First-principles data

Sr2Mg12Mn4Rh9Pd8 (P-3m1), orbitals: Mg Mn Pd Rh Sr by r2SCAN+rVV10 -> share of Rh d in the states at a free layer's Fermi level 35 %, share of Sr s in the states at a free layer's Fermi level 4 %, share of Sr d in the states at a free layer's Fermi level 8 %